First-principles data

Q: What does PBEsol give for LiAl3 in R-3m?
A: The total magnetic moment per atom is 0.00 Bohr magnetons per atom.

Task: estimate the r2SCAN+D4 result for Y2GeI2 in R-3m.
Answer: total magnetic moment per atom 0.00 Bohr magnetons per atom

Task: estimate the r2SCAN+rVV10 result for BeTiO3 (beryllium titanate) in R-3c.
Answer: total magnetic moment per atom 0.00 Bohr magnetons per atom

Q: What does r2SCAN give for Sr8MnGe in P63/mmc?
A: The total magnetic moment per atom is 0.00 Bohr magnetons per atom.

Task: estimate the r2SCAN+U result for Co4B6O13 in I-43m.
Answer: total magnetic moment per atom 0.00 Bohr magnetons per atom

Q: What does r2SCAN give for rock salt germanium monosulfide in Fm-3m?
A: The total magnetic moment per atom is 0.00 Bohr magnetons per atom.

Task: estimate the r2SCAN result for MoON in Pmn21.
Answer: total magnetic moment per atom 0.00 Bohr magnetons per atom

Task: estimate the r2SCAN+rVV10 result for Ba3O2Te in Pmmn.
Answer: total magnetic moment per atom 0.00 Bohr magnetons per atom

Q: What does r2SCAN give for ZrCuAl4 in I4/mmm?
A: The total magnetic moment per atom is 0.00 Bohr magnetons per atom.

Task: estimate the r2SCAN result for DyTiNbO6 in P21/c (remark: 4f moments left out).
Answer: total magnetic moment per atom 0.00 Bohr magnetons per atom

Task: estimate the r2SCAN result for CaNi2O4 in Pbcm.
Answer: total magnetic moment per atom 0.00 Bohr magnetons per atom

Q: What does r2SCAN give for ZnVO3 in Cc?
A: The total magnetic moment per atom is 0.20 Bohr magnetons per atom.

Task: estimate the r2SCAN result for Li2Ca5MgSc4O11 in R3m (remark: the magnetic order is undecided).
Answer: total magnetic moment per atom 0.03 Bohr magnetons per atom

Task: estimate the r2SCAN result for CdAsP in P4122.
Answer: total magnetic moment per atom 0.00 Bohr magnetons per atom

Task: estimate the r2SCAN result for Be2GeN2 in Cmc21.
Answer: total magnetic moment per atom 0.00 Bohr magnetons per atom

Task: estimate the HSE06+D3 result for SiSF8 in Cmm2.
Answer: total magnetic moment per atom 0.00 Bohr magnetons per atom

Q: What does r2SCAN give for Sc3TaC2N2 in R-3m?
A: The total magnetic moment per atom is 0.00 Bohr magnetons per atom.

Q: What does r2SCAN give for Pa2TlC in R-3m?
A: The total magnetic moment per atom is 0.00 Bohr magnetons per atom.

Q: What does HSE06 give for Ti2OBr6 in Pa-3?
A: The total magnetic moment per atom is 0.00 Bohr magnetons per atom.

Task: estimate the r2SCAN result for ThRu4As10P2 in Imm2.
Answer: total magnetic moment per atom 0.00 Bohr magnetons per atom

Task: estimate the r2SCAN+U result for TaMo2O6 in P42nm.
Answer: total magnetic moment per atom 0.00 Bohr magnetons per atom

Task: estimate the r2SCAN result for HfMoTc2 in Fm-3m.
Answer: total magnetic moment per atom 0.00 Bohr magnetons per atom

Q: What does r2SCAN+U give for LiYVWO6 in P42/n?
A: The total magnetic moment per atom is 0.00 Bohr magnetons per atom.

Q: What does r2SCAN give for LaPd3O4 in Pm-3n?
A: The total magnetic moment per atom is 0.00 Bohr magnetons per atom.